Simulation summary

Q: What does GGA-PBE give for a (001)-oriented alpha-cristobalite silica surface (space group #96) (8.8 Å thick layer)?
A: The ionization potential is 7.80 eV.
As measured, SiO2 (amorphous) has an ionisation energy of 9.4 eV.